First-principles data

PBE run on AlInO3 [R3c, rhombohedral] finished: vL (polycrystal) = 7.007 km/s, vt (polycrystal) = 3.974 km/s, Debye temperature ΘD from the average sound velocity = 600.0 K
r2SCAN run on FH7Sr4 [P-43m, cubic] finished: vL (polycrystal) = 5.007 km/s, vt (polycrystal) = 2.988 km/s, Debye temperature ΘD from the average sound velocity = 385.5 K
MACE-MPA-0 (machine-learned potential) run on SnSi7Ge7C [R3m] finished: vL (polycrystal) = 5.100 km/s, vt (polycrystal) = 2.779 km/s, Debye temperature ΘD from the average sound velocity = 334.4 K
PBE run on cubic F3MgRb finished: vL (polycrystal) = 5.508 km/s, vt (polycrystal) = 3.231 km/s, Debye temperature ΘD from the average sound velocity = 441.6 K
PBEsol run on Al3BGa2In3N12Sc3 [P3, trigonal] finished: vL (polycrystal) = 7.208 km/s, vt (polycrystal) = 3.694 km/s, Debye temperature ΘD from the average sound velocity = 535.2 K
PBEsol run on Al4IrNiPtRu [Pmmm, orthorhombic] finished: vL (polycrystal) = 5.673 km/s, vt (polycrystal) = 2.976 km/s, Debye temperature ΘD from the average sound velocity = 420.7 K
PBEsol run on PdNi2 [P-3m1] finished: vL (polycrystal) = 5.620 km/s, vt (polycrystal) = 2.901 km/s, Debye temperature ΘD from the average sound velocity = 422.1 K
PBEsol run on Al2As3GaInSb [Cm, monoclinic] finished: vL (polycrystal) = 4.692 km/s, vt (polycrystal) = 2.632 km/s, Debye temperature ΘD from the average sound velocity = 296.0 K